DFT results

r2SCAN+rVV10 predicts that Cs3Pb2Br7 (space group I4/mmm) has a volume of 42.2 Å³/atom.
PBE gives SrNpO<sub>4</sub> (space group R-3m, #166) a volume of 13.8 Å³/atom.